{"formula": "amorphous InGaZnO_x (In/Ga/Zn molar ratio 2/1/3)", "case": "Zn atom (bonded to 4 O; 3.82 Å from the defect) (the higher in coupling of 2 such) at interstitial H (charge +1; as a hydroxyl; nearest metals Ga at 2.4 Å, In at 2.5 Å, Zn at 2.6 Å, Zn at 2.7 Å and In at 3.2 Å)", "xc": "DFT-r2SCAN", "remark": "such values missed their lab check; a learned potential made the glass; includes a lasting rearrangement of the glass", "quadrupole coupling C_Q of ⁶⁷Zn [MHz]": 32.7, "field-gradient asymmetry η": 0.55}
{"formula": "amorphous gallium-zinc oxide (1:2 Ga:Zn)", "case": "Zn atom (bonded to 4 O; 3.54 Å from the defect) at interstitial H (charge +1; as a hydroxyl; nearest metals Ga at 2.4 Å, Zn at 2.5 Å, Zn at 2.6 Å, Zn at 2.8 Å and Ga at 2.9 Å)", "xc": "HSE06 on r2SCAN geometries", "remark": "such values missed their lab check; a learned potential made the glass; includes a lasting rearrangement of the glass; the sign means little, as η is near 1", "quadrupole coupling C_Q of ⁶⁷Zn [MHz]": -16.1}
{"formula": "amorphous InGaZnO_x (In/Ga/Zn molar ratio 2/1/2)", "case": "Zn atom (bonded to 4 O; 2.39 Å from the defect) at interstitial H (charge +1; as a hydroxyl; nearest metals Zn at 2.4 Å, Zn at 2.4 Å, In at 2.5 Å, In at 2.6 Å and Ga at 2.7 Å)", "xc": "DFT-r2SCAN", "remark": "such values missed their lab check; a learned potential made the glass", "quadrupole coupling C_Q of ⁶⁷Zn [MHz]": -16.9, "field-gradient asymmetry η": 0.35}
{"formula": "amorphous InGaZnO_x (In/Ga/Zn molar ratio 1/3/6)", "case": "Zn atom (bonded to 5 O; 3.51 Å from the defect) at an O vacancy (charge +2; the missing O was bonded to 1 Ga and 2 Zn; nearest metals Zn at 2.3 Å, Zn at 2.4 Å, Ga at 2.5 Å, Zn at 2.9 Å and Ga at 3.0 Å)", "xc": "DFT-r2SCAN", "remark": "such values missed their lab check; a learned potential made the glass", "quadrupole coupling C_Q of ⁶⁷Zn [MHz]": -23.6, "field-gradient asymmetry η": 0.75}
{"formula": "amorphous indium-zinc oxide (1:1 In:Zn)", "case": "Zn atom (bonded to 4 O at 1.92 to 2.04 Å), defect-free, melt-quenched sample 6", "xc": "LAK on r2SCAN geometries", "remark": "such values missed their lab check; a learned potential made the glass", "quadrupole coupling C_Q of ⁶⁷Zn [MHz]": 29.4}
{"formula": "amorphous gallium-zinc oxide (1:5 Ga:Zn)", "case": "Zn atom (bonded to 3 O and 1 H; to 4 O without the defect; 1.54 Å from the defect) at an O vacancy holding one H (charge -1; as H on metal; the missing O was bonded to 1 Ga and 2 Zn; nearest metals Ga at 1.5 Å, Zn at 1.5 Å, Zn at 1.9 Å, Zn at 3.1 Å and Zn at 3.2 Å)", "xc": "HSE06 on r2SCAN geometries", "remark": "such values missed their lab check; a learned potential made the glass; it may ionize in a larger cell; metals trap two of the electrons, and in HSE06 such forms are almost never as stable as charge +1", "quadrupole coupling C_Q of ⁶⁷Zn [MHz]": 18.2}
{"formula": "amorphous InGaZnO_x (In/Ga/Zn molar ratio 1/2/1)", "case": "Zn atom (bonded to 4 O; 2.09 Å from the defect) at an O vacancy (charge +2; the missing O was bonded to 1 In, 1 Ga and 1 Zn; nearest metals Ga at 1.9 Å, Zn at 2.1 Å, In at 3.0 Å, In at 3.1 Å and In at 3.4 Å)", "xc": "HSE06 on r2SCAN geometries", "remark": "such values missed their lab check; a learned potential made the glass; the structure isn't a minimum in HSE06; includes a lasting rearrangement of the glass", "quadrupole coupling C_Q of ⁶⁷Zn [MHz]": 34.4}
{"formula": "amorphous In-Zn oxide (In:Zn = 5:1)", "case": "Zn atom (bonded to 4 O; 2.51 Å from the defect) at interstitial H (charge -1; as a hydroxyl; nearest metals Zn at 2.5 Å, Zn at 2.6 Å, In at 2.7 Å, In at 2.7 Å and In at 2.8 Å)", "xc": "DFT-r2SCAN", "remark": "such values missed their lab check; a learned potential made the glass; it may ionize in a larger cell; metals trap two of the electrons, and in HSE06 such forms are almost never as stable as charge +1", "quadrupole coupling C_Q of ⁶⁷Zn [MHz]": -7.1, "field-gradient asymmetry η": 0.84}